| Crystal | Symmetry | System | Method | Remark | Result |
|---|---|---|---|---|---|
| Ni3SSe2 | P3m1, trigonal | - | r²SCAN | doubtful: it includes the strain energy of another functional's geometry | E_f -0.27 eV/atom |
| Mn2Fe3Co3 | Pmm2, orthorhombic | - | r²SCAN | - | calculated VBM–CBM gap 0.00 eV |
| Fe2Co | R32, rhombohedral | (0001)-plane biaxial strain: -2.25%, cell clamped out of plane | MEAM (force field) | - | E(ε) − E(0) 18.01 meV/atom; half-trace of the in-plane stress tensor (compression negative) -11.87 GPa |
| PdPtS2 | Pmmm, orthorhombic | Pmmm atomic arrangement with 33% mixed pairs | LAK | doubtful: it includes the strain energy of another functional's geometry | E − E(Pmm2 ordering) 1.126 meV/atom |
| Ge7Si3 | R3m, rhombohedral | uniaxially strained by -3% along [11-20] | Tersoff (force field) | - | cell volume per atom 21.4 Å3/atom |
| Ruddlesden–Popper Sr3V2O7 | I4/mmm | +2% uniaxial strain along [001] | PBEsol | - | cell volume per atom 12.3 Å3/atom |
| Cu2Al3 | P-3m1, trigonal | under biaxial strain of -0.8% in the (0001) plane | LDA | - | cell volume per atom 14.0 Å3/atom |
| RbLaSn2O6 | I-42m | - | LDA | - | calculated minimum direct band gap 1.456 eV |